DFT results

We ran HSE on CsLiCdO2 (space group C2/m) (remark: doubtful: it includes the strain energy of another functional's geometry) and found that its formation energy is -1.30 eV per atom.